DFT results

formula; symmetry; case; theory; result; expt.
ThTaN3; Pnma; -; r²SCAN; "shear modulus 141 GPa; Young's modulus 358 GPa"; -
B2 NiGa; Pm-3m; -; r²SCAN; "shear modulus 50 GPa; Young's modulus 138 GPa"; -
Mg3Yb2CaSi3; Amm2; -; r²SCAN; "shear modulus 48.9 GPa; Young's modulus 114 GPa"; -
VCrKO6; P-1; -; r2SCAN+rVV10; "shear modulus 17 GPa; Young's modulus 44 GPa"; -
AuHgI3; Cc; no spin; r2SCAN+rVV10; "shear modulus 4 GPa; Young's modulus 12 GPa"; -
Au4Mg5Sc; Pmn2_1; -; r²SCAN; "shear modulus 29 GPa; Young's modulus 77 GPa"; -
Na2HgS2; C2/m; -; r²SCAN; "shear modulus 8.6 GPa; Young's modulus 23 GPa"; -
InAu6Dy; Pmmn; -; PBE; "shear modulus 17.2 GPa; Young's modulus 49 GPa"; -
cubic Laves phase Ir2Y; -; -; PBE; "shear modulus 88.2 GPa; Young's modulus 230 GPa"; -
Ru2EuP2; I4/mmm; -; r²SCAN; "shear modulus 61 GPa; Young's modulus 149 GPa"; -
LiNi2Al; Fm-3m; -; r²SCAN; "shear modulus 62 GPa; Young's modulus 161 GPa"; -
NaTaO2; R3m; -; r²SCAN; "shear modulus 108.4 GPa; Young's modulus 268 GPa"; -
Au7Nb5; P3m1; -; r²SCAN; "shear modulus 61 GPa; Young's modulus 166 GPa"; -
RhW2B2; Cmmm; -; r²SCAN; "shear modulus 130 GPa; Young's modulus 343 GPa"; -
MnFeO3(OH); Pc; -; r2SCAN+rVV10; "shear modulus 108 GPa; Young's modulus 274 GPa"; -
B2 RhZr; -; -; PBE; shear modulus 24.1 GPa; -
tetragonal WSrO4; -; -; r²SCAN; "shear modulus 35.5 GPa; Young's modulus 92 GPa"; -
β-PbO; Pbcm; -; r²SCAN; "shear modulus 11.3 GPa; Young's modulus 28 GPa"; -
PdK2RbF5; P4/mbm; -; r²SCAN; "shear modulus 15 GPa; Young's modulus 39 GPa"; -
Ni2Si; P-62m; -; PBE; "shear modulus 68.5 GPa; Young's modulus 184 GPa"; Ni2Si (Pnma): Young's modulus 160.88 GPa
Rh3OsYb2B4; C2; no spin; r²SCAN; "shear modulus 53 GPa; Young's modulus 144 GPa"; -
V2NbNaO8; Pmn2_1; -; r2SCAN+rVV10; "shear modulus 19 GPa; Young's modulus 51 GPa"; -
GdBeB; P63/mmc; -; r²SCAN; "shear modulus 71.2 GPa; Young's modulus 174 GPa"; -
La3B2N4; Immm; -; PBE; "shear modulus 73.8 GPa; Young's modulus 187 GPa"; -